DFT results

| Compound | Space group | System | Method | Remark | Result |
|---|---|---|---|---|---|
| ScTiN2 | R-3m | (10-14) surface | RPBE | on (10−14), next to N and Sc | dissociative adsorption barrier of gas-phase H2 (RPBE) 0.82 eV; RPBE energy of the H2 dissociation transition state relative to the gas-phase molecule and clean surface 0.82 eV; RPBE dissociative adsorption energy of H2 (adjacent fragments) 0.76 eV |
| Li6Mg5Ni14Cu4Bi16 | R-3m | (0001) surface | RPBE | on (0001), next to Ni | dissociative adsorption barrier of gas-phase H2 (RPBE) 0.36 eV; dissociation barrier of adsorbed H2 (RPBE) 0.42 eV; RPBE energy of the H2 dissociation transition state relative to the gas-phase molecule and clean surface 0.36 eV; RPBE dissociative adsorption energy of H2 (adjacent fragments) 0.14 eV |
| Rh1 Si1 Te1 (001) surface | Pbca | - | RPBE | on (001), next to Rh | dissociative adsorption barrier of gas-phase H2 (RPBE) 0.24 eV; RPBE energy of the H2 dissociation transition state relative to the gas-phase molecule and clean surface 0.24 eV; RPBE dissociative adsorption energy of H2 (adjacent fragments) 0.21 eV |
| fluorite-type nickel disilicide (111) surface | - | - | RPBE | on (111), next to Si | dissociative adsorption barrier of gas-phase H2 (RPBE) 1.24 eV; RPBE energy of the H2 dissociation transition state relative to the gas-phase molecule and clean surface 1.24 eV; RPBE dissociative adsorption energy of H2 (adjacent fragments) -0.21 eV |
| Au11 C16 Pt1 Ta3 Ti17 (0001) surface | P-3m1 | - | RPBE | on the PtAu3 side of (0001), nearest to Pt | dissociative adsorption barrier of gas-phase H2 (RPBE) 0.11 eV |
| Al2 As2 Ni15 Zn12 (0001) surface | R-3m | - | RPBE | on (0001), next to Ni | dissociative adsorption barrier of gas-phase H2 (RPBE) 1.03 eV; RPBE energy of the H2 dissociation transition state relative to the gas-phase molecule and clean surface 1.03 eV |
| Pd4InAl | Pmc21 | (010) surface | RPBE | on (010), nearest to Pd | dissociative adsorption barrier of gas-phase H2 (RPBE) 0.42 eV; RPBE energy of the H2 dissociation transition state relative to the gas-phase molecule and clean surface 0.42 eV |
| Cd1 Rh1 Sn1 (011) surface | Fddd | - | RPBE | on (011), nearest to Rh | dissociative adsorption barrier of gas-phase H2 (RPBE) 0.17 eV |
| ordered PtGe0.5Si0.5 (101) surface | Pmn21 | - | RPBE | on the Si side of (101), nearest to Si | dissociative adsorption barrier of gas-phase H2 (RPBE) 0.59 eV; RPBE energy of the H2 dissociation transition state relative to the gas-phase molecule and clean surface 0.59 eV |
| Ni1 Pt1 Si2 (111) surface | P21/m | - | RPBE | on (111), nearest to Ni | dissociative adsorption barrier of gas-phase H2 (RPBE) 0.03 eV; dissociation barrier of adsorbed H2 (RPBE) 0.21 eV; RPBE energy of the H2 dissociation transition state relative to the gas-phase molecule and clean surface 0.00 eV |
| Mg4 Pd5 Sb4 (110) surface | P-43m | - | RPBE | on the MgPdSb side of (110), nearest to Pd | dissociative adsorption barrier of gas-phase H2 (RPBE) 0.36 eV; RPBE energy of the H2 dissociation transition state relative to the gas-phase molecule and clean surface 0.36 eV; RPBE dissociative adsorption energy of H2 (adjacent fragments) 0.14 eV |
| Sc6Mg6ReAu11Sn12 | Pm | (100) surface | RPBE | on the first side of (100), nearest to Mg and Sn | dissociative adsorption barrier of gas-phase H2 (RPBE) 0.79 eV; RPBE energy of the H2 dissociation transition state relative to the gas-phase molecule and clean surface 0.79 eV |